Calculated properties

With r2SCAN, we obtain for V3Cu2 (001) in I4/mmm (film thickness 6.9 Å) an electron work function of 4.6 eV. Calculations on Ga_{Co} (next to 4 Co, 4 Pd and 4 Pt) in Co4Pt3Pd in P4/mmm (25% Ga doping) with HSEsol yield a density of states within about 0.4 eV of the Fermi energy of 0.279 states/eV per atom, a spin polarisation near the Fermi level of -29.20 %, a net spin magnetic moment per cell of 7.825 Bohr magnetons and a largest local spin magnetic moment μ_spin of 2.445 Bohr magnetons. With HSE06, we obtain for scheelite-type zirconium germanate a theoretical largest gap near EF of 5.772 eV and a theoretical HOMO-LUMO gap of 5.772 eV. With HSE06+D3(BJ), we obtain for Sb_{Se} (next to 3 Sn) in SnPtS3Se in Cm (substituted fraction x = 1/6) a theoretical largest gap near EF of 0.722 eV and a theoretical HOMO-LUMO gap of 0.000 eV. With TM, we obtain for a neutral P vacancy (4-fold site) in CsCd4P3 in P4/mmm (32-atom cell, from the pure elements) (remark: doubtful: it includes the strain energy of another functional's geometry) a formation energy E_f of 1.6 eV. With PBEsol, we obtain for the (110) surface of V9Mo in C2/m (8.0 Å film) an electron work function of 4.3 eV. With r2SCAN, we obtain for Ta_{W} in WMo9 in P4/mmm (substituted fraction x = 1/4) a density of states within about 0.4 eV of the Fermi energy of 0.572 states/eV per atom. Calculations on a 2D sheet of MgPSe3 in R-3 (1-layer) with HSE06+D3 yield a cleavage energy Ecl of 0.2 J/m^2. Calculations on a 2D sheet of Hf3S2Se3Te in Cm (1-layer) with optB86b-vdW yield an ionisation energy of 5.2 eV. Calculations on the (010) surface of YIrSi in Pnma (6.3 Å film) with HSE06 yield a theoretical energy band gap of 0.0 eV. In the lab, bulk YIrSi (Pnma) shows a band gap of 0 eV (a metal, no gap). With HSEsol, we obtain for the (100) surface of CaRuBN in P4/nmm (3.6 Å film) a theoretical energy band gap of 0.0 eV. With PBEsol, we obtain for Pt5Zn2Al (100) in Pbam (film thickness 5.4 Å) a theoretical energy band gap of 0.0 eV.